Compound	System	Theory	Remark	Result
amorphous Al2SiO5	reaction Al-O + HCl → Al-Cl + H-O of one molecule with one Al-O bond, at one 1.81 Å bond picked as typical, with the attacked Al bonded to 4 O, and the leaving O to 1 Si and 2 Al at angles of 112° and 122° to the bond	transition-state theory on r²SCAN+rVV10	not checked against measurements; a learned potential made the glass; other bonds change too; includes the molecule's move from another atom, where it may react more easily; no tunnelling or back reaction	common logarithm of the preexponential factor A in s⁻¹ (T = 25 °C, zero-point contribution included) 13.4; common logarithm of the preexponential factor A in s⁻¹ (T = 400 °C, zero-point contribution included) 12.9; common logarithm of the preexponential factor A in s⁻¹ (T = 900 °C, zero-point contribution included) 12.8
amorphous CaMgSi2O6	reaction Ca-O + H2 → Ca-H + H-O of one molecule with one Ca-O bond, at one 2.36 Å bond picked as typical, with the attacked Ca bonded to 6 O, and the leaving O to 1 Si, 1 Mg and 1 Ca at angles of 104° and 129° to the bond	transition-state theory on r²SCAN+rVV10	not checked against measurements; a learned potential made the glass; the attacked bond doesn't fully break; no tunnelling or back reaction	common logarithm of the preexponential factor A in s⁻¹ (T = 25 °C, zero-point contribution included) 12.2; common logarithm of the preexponential factor A in s⁻¹ (T = 400 °C, zero-point contribution included) 12.1; common logarithm of the preexponential factor A in s⁻¹ (T = 900 °C, zero-point contribution included) 12.0
hydrogenated amorphous silicon carbide (SiC:H) with 42% H (modelled as Si40C44H60)	reaction Si-C + HBr → Si-Br + H-C of one molecule with one Si-C bond, at one 1.9 Å bond picked for a low transition state, with the attacked Si bonded to 4 C, and the leaving C to 4 Si at angles of 84°, 104° and 136° to the bond	transition-state theory on r²SCAN+rVV10	not checked against measurements; the glass is a bond-switching model; the highest of 2 saddles; the molecule is no longer intact at the start; rough, as the saddle's unstable mode wasn't resolved; no tunnelling or back reaction	common logarithm of the preexponential factor A in s⁻¹ (T = 25 °C, zero-point contribution included) 11.7; log10(k/s⁻¹) at 400 °C, with the molecule already next to the bond 8.1; common logarithm of the preexponential factor A in s⁻¹ (T = 400 °C, zero-point contribution included) 12.1; log10(k/s⁻¹) at 900 °C, with the molecule already next to the bond 9.9; common logarithm of the preexponential factor A in s⁻¹ (T = 900 °C, zero-point contribution included) 12.2
SiO2 in a low-density amorphous state	reaction Si-O + NH3 → Si-NH2 + H-O of one molecule with one Si-O bond, for one representative 1.63 Å Si–O bond, attacked Si coordinated by 4 O, leaving O by 2 Si, Si–O–Si angle 136°	transition-state theory on r²SCAN+rVV10	not checked against measurements; the glass is a bond-switching model; no tunnelling or back reaction	common logarithm of the preexponential factor A in s⁻¹ (T = 900 °C, zero-point contribution included) 12.8
a-SiBCN (8 at.% H, Si28B24N54C8H10 supercell)	reaction Si-C + CH3OH → Si-OCH3 + H-C of one molecule with one Si-C bond, for a single 1.82 Å bond selected for its low transition-state energy, attacked Si coordinated by 3 N and 1 C, leaving C by 1 B and 2 Si at 106° and 133° to that bond	transition-state theory on r²SCAN+rVV10	not checked against measurements; the glass is a bond-switching model; other bonds change too; the attacked bond doesn't fully break; no tunnelling or back reaction	common logarithm of the preexponential factor A in s⁻¹ (T = 25 °C, zero-point contribution included) 14.2; common logarithm of the preexponential factor A in s⁻¹ (T = 400 °C, zero-point contribution included) 13.0; common logarithm of the preexponential factor A in s⁻¹ (T = 900 °C, zero-point contribution included) 12.6
amorphous HfAl2O5 network	reaction Al-O + H2 → Al-H + H-O of one molecule with one Al-O bond, breaking one 1.8 Å bond, chosen for its low saddle-point energy, between an attacked Al with 4 O ligands and a leaving O linking 3 Al at 120° and 131° to the bond	transition-state theory on r²SCAN+rVV10	not checked against measurements; a learned potential made the glass; other bonds change too; rough, as the saddle's unstable mode wasn't resolved; no tunnelling or back reaction	common logarithm of the preexponential factor A in s⁻¹ (T = 25 °C, zero-point contribution included) 12.6; common logarithm of the preexponential factor A in s⁻¹ (T = 400 °C, zero-point contribution included) 12.5; common logarithm of the preexponential factor A in s⁻¹ (T = 900 °C, zero-point contribution included) 12.4